With HSE, we obtain for Y(Sr) in SrSc₂O₄ in Cmcm (1 in 6) a calculated widest gap in the density of states around EF of 4.182 eV and a calculated HOMO-LUMO gap of 0.000 eV.
Calculations on Rb₂BaCd₂Se₂S₂ in Cm with GGA-PBEsol yield an atomic volume of 31.4 Å3/atom.
With r2SCAN+rVV10, we obtain for Pd(Ir) (site 2 of 3) in Sc₃Ir₂Ni in P3̄m1 (1 in 12) a substitution energy of 0.30 eV.
With HSE, we obtain for a neutral Hf-on-Ni antisite in HfPt2NiSi4 in Pm (32-atom cell, from the pure elements) (remark: doubtful: it includes the strain energy of another functional's geometry) a formation enthalpy of 0.97 eV.
With HSE06+D3, we obtain for a freestanding sheet of ZrBrCl in P2₁/m (1 layer) (remark: doubtful) a me* of 0.55 mₑ.
With r²SCAN, we obtain for Ag₂RhCl₆ in R3̄ an electronic density of states near the Fermi level (within about 0.4 eV) of 0.890 states/eV per atom.
Calculations on the (010) surface of CsCl2 in C2/m (7.1 Å film) with GGA-PBEsol yield an E_surf of 0.27 J/m2.
With r²SCAN, we obtain for a (101) slab of WNi₃Zn₂ in P4/mmm (10.3 Å film) an electronic density of states near the Fermi level (within about 0.2 eV) of 0.624 states/eV per atom.
Calculations on Nb₂IrPdSi₂ in Pmc2₁ with HSE yield an electronic density of states near the Fermi level (within about 0.4 eV) of 0.359 states/eV per atom.
Calculations on a (101̄0) slab of La₃CrAl₃Ge₂ in P6̄2m (12.4 Å film) with r2SCAN+rVV10 (remark: doubtful: it includes the strain energy of another functional's geometry) yield an E_surf of 1.24 J/m2.
With HSE, we obtain for v(In) (q = 0) (site 2 of 2) in Ti₁₂PtIn₃ in P4/mmm (32-atom cell, from the pure elements) (remark: doubtful: it includes the strain energy of another functional's geometry) a formation enthalpy of 3.82 eV.
With GGA-PBEsol, we obtain for Pt₄Ag in C2/m an atomic volume of 15.3 Å3/atom.
Calculations on Hf(W) (site 2 of 3) in Ta₂NbW₃C₆ in Cm (1 in 6) with r²SCAN yield a cell parameter a of 6.011 Å, a unit-cell edge length b of 5.725 Å, a unit cell dimension c of 7.943 Å, a ⟨d⟩ from the doped site to its 6 NNs of 2.315 Å and a change in cell volume per atom of 1.792 %.
With GGA-PBEsol, we obtain for Ge(Si) (q = 0) (site 3 of 5) in ordered SnSi₂.₅Ge₀.₅C₃ in P1 (28-atom cell) an electronic density of states near the Fermi level (within about 0.4 eV) of 0.097 states/eV per atom.
Calculations on v(Hf) (q = 0) (next to 2 S, 2 Se and 2 Te) in ordered HfS₀.₂₅Se₁.₅Te₀.₂₅ in Cm (36-atom cell, from the pure elements) with rev-vdW-DF2 (remark: doubtful: it includes the strain energy of another functional's geometry) yield a formation enthalpy of 5.91 eV.
With r²SCAN, we obtain for a (100) slab of YSc₂N₃ in Cmcm (5.7 Å film) an electron affinity (EA) of 2.05 eV.